Calculated properties

r²SCAN+U+rVV10 shifted to the HSE06 gap predicts that V2AtCl5 (Pm) has a refractive index at 589 nm at 28° to the c axis of 2.16, a refractive index for 589 nm light polarised parallel to the b-axis of 2.56 and a refractive index for 589 nm light polarised at an angle of 55° to the a-axis of 2.98.